{"formula": "tetragonal CsAuBr3 perovskite", "sg": "I4/mmm", "case": "(100) surface, 11.5 Å film", "xc": "r2SCAN", "⟨d_NN⟩ [Å]": 2.732, "slab thickness between the outermost nuclei [Å]": 11.23, "closest atom–atom distance [Å]": 2.413}